Simulation summary

Calculations on the gas-phase reaction SiH3N(CH3)2 → SiH2N(CH3)2 + H with ωB97M(2)//PBE0-D3(BJ) (remark: not checked against measurements) yield a ΔrH(298 K) of 374.4 kJ/mol.
Calculations on an O atom (bonded to 2 In, 1 Ga and 1 Zn; 2.92 Å from the defect) at interstitial H (charge -1; as a hydroxyl; nearest metals Zn at 2.4 Å, Zn at 2.5 Å, In at 2.6 Å, Zn at 3.0 Å and Ga at 3.4 Å) in a-InGaZnO4 with r2SCAN (remark: not checked against measurements; a learned potential made the glass; metals trap two of the electrons, and in HSE06 such forms are almost never as stable as charge +1; without the cell's charged background, about 0.2 eV higher per unit of positive charge; with the core hole its sign may differ) yield an O 1s BE shift (initial state only) vs. mean O BE of the defect-free film of 0.24 eV and an initial-state O 1s core-level binding energy shift relative to the same atom in the defect-free structure of -0.07 eV.
Calculations on gaseous C2F5I⁺ (doublet, cation of: pentafluoroiodoethane) with ωB97X-D3(BJ) yield a least positive Hirshfeld partial charge among the fluorine atoms of -0.04 e, a most positive F net atomic charge by Hirshfeld partitioning of 0.01 e, a least positive Hirshfeld partial charge among the carbon atoms of 0.17 e, a most positive C net atomic charge by Hirshfeld partitioning of 0.21 e, a Hirshfeld partial charge on iodine of 0.67 e and a minimum Hirshfeld spin population on any F atom of 0.00.
With r²SCAN+rVV10, we obtain for the reaction O-H* + SiH(NMe2)3 → O-SiH(NMe2)2* + HNMe2 (first ligand exchange) on α-Al2O3(0001), hydroxylated, 15.3 bridging OH groups/nm² (1.37 nm² simulation cell) (remark: not checked against measurements) a reaction energy from separated reactants to separated products of -0.90 eV, a reaction energy to the adsorbed product state, referenced to the separated reactants, before desorption of -1.13 eV and a desorption energy of the gas-phase product of 0.23 eV.
With vdW-DF2, we obtain for H2O adsorbed on the bare (110) facet of Cu (molecular adsorbate, areal density 0.93 nm⁻²) a shortest O(adsorbate)-Cu(surface) bond length of 2.29 Å.
With detailed balance with unit sticking on rev-vdW-DF2, we obtain for WO2F adsorbed on Si-terminated t-WSi2(112) (remark: this method missed its lab check on binding energies) a log10 k_des(200 °C) in s⁻¹ of -29.4, a log10 k_des(300 °C) in s⁻¹ of -21.0 and a log10 k_des(400 °C) in s⁻¹ of -15.1.
With r²SCAN+rVV10, we obtain for a 6-atom Nb cluster on the bare TiN(100) surface (most stable isomer not lying flat on the surface) (remark: the program warned about an electronic state) a shortest Nb-Nb bond length in the cluster of 2.45 Å, a min. distance to a surface nitrogen atom of 2.04 Å, a total Bader charge of the cluster of 0.90 e, a net Hirshfeld spin moment of the cluster of 1.1 Bohr magnetons and a binding energy of the cluster to the surface, relative to the free cluster in the same frozen geometry (positive if bound) of 15.31 eV.
With rev-vdW-DF2, we obtain for the band of the antisymmetric N-H stretch of hydrogen-bonded NH2 bonded to Si (one mode per cell) on amorphous Si3N4 at surface coverages of 4.3 nm⁻² for NH2 and 4.3 nm⁻² for NH (slab model with a cell area of 1.2 nm²) (remark: one small patch, and a learned potential made the glass) an average length of the bonds undergoing the stretching vibration of 1.017 Å.
Calculations on platinum atom replacing molybdenum in a free-standing 2H-MoSe2 monolayer with rev-vdW-DF2 yield a lowest-energy charge state for a mid-gap Fermi level of 0.00 e.
With r²SCAN+rVV10, we obtain for the etch step (*Si)2(*SiF)Si• + C2F6(g) → (*Si)2(*SiF)SiF + CF3(CF2)(g) (the dangling bond taking F from C2F6) on Si(100)-(2×1), with one F on each dimer atom (1.18 nm² cell) (remark: this method missed its lab check on barriers; semilocal DFT tends to lower or remove radicals' barriers) an E(TS) − E(adsorbed state) of 1.07 eV, a relative energy of the transition state, with the separated reactants as zero of 0.73 eV, an Ea,rev (from the adsorbed products) of 1.43 eV and an overall barrier including desorption (largest rise from any state to a later one) of 1.07 eV.
Calculations on MoOCl4 adsorbed on hydroxylated monoclinic HfO2(-111), with 2.3 terminal OH and 2.3 bridging OH per nm² (coverage 0.76 per nm², intact) with RPBE-D3//r²SCAN+rVV10 (remark: not checked against measurements; partly dissociated, with a bond stretched by over 18%; a bond of the surface opens) yield an energy of adsorption, negative when adsorption is favorable of -2.20 eV.
Calculations on germanium-doped R3m InGaZnO4 with a dopant concentration of 1.4×10²¹ cm⁻³ (11.1% of the zinc sites) (crystalline, separate Ga and Zn layers, periodic dopants (q = 0), undoped r2SCAN cell, w/o SOC) with r2SCAN (remark: not checked against measurements) yield a number of conduction-band electrons per donor of 2.
With r²SCAN+rVV10, we obtain for one lithium atom on an unsupported InSe monolayer with one selenium vacancy on the upper side (at its adsorption site for approach from above, sheet supercell of 63 atoms) a HOMO level, with the atom-side vacuum level as zero of -4.53 eV and an absolute LUMO level on the vacuum scale, atom side of -4.05 eV.
With ωB97M-V without VV10//ωB97X-D3(BJ), we obtain for gaseous SiF(NH2)3 (name: triaminofluorosilane) (remark: not checked against measurements) an electronic contribution to the mean static polarizability of 7.54 Å³.
Calculations on an isolated Y⁰–Bi⁰ atom pair (ΔE = E_pair − ΣE_atom, lowest electronic state identified) with scalar-relativistic CCSD(T) (remark: not checked against measurements; lacks spin-orbit coupling, which matters here; less sure, as one determinant describes the pair poorly) yield an energy relative to the separated atoms at R = 1.8 Å of 13.87 eV.
With ωB97M-V//ωB97X-D3(BJ), we obtain for the gas-phase dissociation AlMe2Br⁺ → AlMe2⁺ + Br (remark: not checked against measurements) an energy change on dissociation at 0 K of 1.14 eV.